DFT results

| Formula | Symmetry | System | Functional | Remark | Result |
|---|---|---|---|---|---|
| YNbSi | I4/mmm, No. 139 | (001) surface plane, thickness t = 15.5 Å | vdW-DF-C09 | - | density of states within about 0.2 eV of the Fermi level 0.871 states/eV per atom |
| Ta2Mo4B3C | Amm2, No. 38 | - | DFT-HSE06 | doubtful: it includes the strain energy of another functional's geometry | energy of mixing from TaMo2B2 and TaMo2C2 in the P4/mbm structure 41.15 meV/atom |
| Cs4HClBr2 | P2/m, No. 10 | sulfur-on-bromine substitution (SBr) (site 2 of 2), 1 out of 8 | DFT-PBEsol | - | net spin moment of the cell 1 μB; largest spin moment on one atom 0.464 μB |
| Fe2Ir3Zn | P4/mmm, No. 123 | (101) surface plane, thickness t = 5.2 Å | PBEsol+DMFT | - | largest lasting moment of a d shell in the paramagnet 2.593 μB; largest instantaneous moment of a d shell 2.813 μB |
| Ga3N2P | Cmc21 | - | HISS | - | computed band gap 3.6 eV |
| Sc5Ti3N8 | R-3m, No. 166 | neutral titanium-on-scandium antisite defect (TiSc) (site 3 of 3), 32-atom supercell | DFT-r2SCAN | - | mean outward shift of the defect site's first shell of neighbours -0.051 Å; largest shift of a host atom 0.052 Å |
| In4Ga3As6Sb | Cm, No. 8 | selenium-on-arsenic substitution (SeAs) (site 2 of 6), 1 out of 18 | SCAN+rVV10 | doubtful: it includes the strain energy of another functional's geometry | substitution energy 0.0 eV |
| Ti3Ni2AgAl15 | Cm, No. 8 | - | DFT-PBEsol | - | volume 16 Å³/atom |